{"compound": "CrRh₂Co", "space_group": "No. 139", "method": "PET-OMat-S (machine-learned potential)", "volume [Å³ per atom]": 12.9}
{"compound": "NbS", "space_group": "P-3m1", "system": "V substituting for Nb, 1 in 18", "method": "PBEsol", "substitution energy [eV]": 0.34}
{"compound": "Ti₄TaC₄", "space_group": "No. 87", "system": "neutral Ta vacancy, 36-atom supercell, elemental reference states", "method": "HSE06", "remark": "doubtful: it includes the strain energy of another functional's geometry", "defect formation energy [eV]": 4.98}
{"compound": "Fe4Co8Si3Ge", "space_group": "Pm-3m", "method": "PET-OMat-S (machine-learned potential)", "transverse speed of sound in a polycrystal [km/s]": 2.893, "elastic Debye temperature [K]": 431.4}
{"compound": "ZrO₂", "space_group": "No. 137", "measured": "band gap 5.8 eV (tetragonal)", "method": "HSE06", "calculated widest gap near the Fermi level [eV]": 5.713, "calculated gap between filled and empty levels [eV]": 5.713}
{"compound": "MgMnSi", "space_group": "No. 129", "method": "MACE-MPA-0 (machine-learned potential)", "energy of formation [eV per atom]": -0.25}
{"compound": "Rh₃Ni", "space_group": "No. 139", "method": "r2SCAN", "remark": "doubtful", "shear modulus (Hill average) [GPa]": 133.1, "Young's modulus (Hill average) [GPa]": 340.2, "elastic constant C11 [GPa]": 378.6, "elastic constant C12 [GPa]": 201.2, "elastic constant C13 [GPa]": 188.1, "elastic constant C33 [GPa]": 391.3}
{"compound": "ZnGeSbAs", "space_group": "No. 24", "method": "LDA", "elastic Debye temperature [K]": 280.5}